[HSE06 on r2SCAN geometries] amorphous InGaZnO4 (cooled at 270 K/ps), In atom (bonded to 6 O; to 5 O without the defect; 3.00 Å from the defect) at interstitial H (charge -1; as a hydroxyl; nearest metals In at 2.5 Å, In at 2.5 Å, In at 2.8 Å, Zn at 2.8 Å and In at 3.0 Å) (remark: such values missed their lab check, which had only other elements; a learned potential made the glass; metals trap two of the electrons, and in HSE06 such forms are almost never as stable as charge +1): QCC C_Q for In-115 = 194 MHz